Simulation summary

## MgNi2IrO6 (R3, #146), neutral Ni antisite on the Ir site (Ni_Ir), 40-atom cell
r2SCAN results
remark: doubtful
mean outward displacement of first-shell atoms from the defect site: -0.050 angstrom
maximum displacement of a host atom from its unrelaxed position: 0.083 angstrom

## Pd4Au5, (100) film, about 8 Å thick ({110} on the underlying cubic axes), with Ag for the outermost Au
PBEsol results
vacuum work function: 4.75 eV

## Y2Pt3PdCd2 (Cm, #8)
r2SCAN results
cell parameter a: 7.918 angstrom
b lattice parameter: 4.585 angstrom
c lattice constant: 8.829 angstrom
calculated density: 11.34 g/cm³
nearest-neighbor distance averaged over all atoms: 2.812 angstrom
mean Pd–neighbor distance (11 nearest neighbors): 2.937 angstrom

## Zr3Hf3GeSi2 (P-62m)
LDA results
calculated E_gap: 0.00 eV

## LaNiSiN (P4/nmm, #129), (100) facet, 3.8 Å film
PBEsol results
mean density of states in a window of roughly ±0.2 eV centred on E_F: 0.338 states/eV per atom

## RuCoGaGe (F-43m), (110) surface, 4.2 Å film
HSEsol results
mean density of states in a window of roughly ±0.2 eV centred on E_F: 0.303 states/eV per atom
degree of spin polarisation around E_F: -10.58 %
largest local spin magnetic moment μ_spin: 1.769 Bohr magnetons

## Sr4GeSeI2 (P2/m, #10), neutral missing I atom (v_I) (site 2 of 2), 32-atom cell
TM results
total spin moment m_s of the cell: 0.994 Bohr magnetons
largest local spin magnetic moment μ_spin: 0.028 Bohr magnetons

## Pd3Tl2SeS (R3m, #160)
rMS-RPBEl results
atomic volume: 20.8 Å^3/atom